Calculations on one impact of a neutral 50 eV Ar atom on H-terminated Si(111) with 5.2 H per nm² replaced by F (straight down the normal, aimed 1.28 Å off the F atom sitting 1.6 Å above the top and 1.25 Å off the Si atom sitting 0.1 Å below the top, slab at 0 K) with r²SCAN molecular dynamics (remark: one trajectory, not a mean) yield a residual kinetic energy of the retained atoms when the run ends at 565 fs of 7.87 eV, a ΔE<sub>pot</sub>(t<sub>end</sub> = 565 fs) of 19.06 eV and an energy lost to the surrounding solid (modeled as damping) by the end of the simulation at 565 fs of 23.06 eV.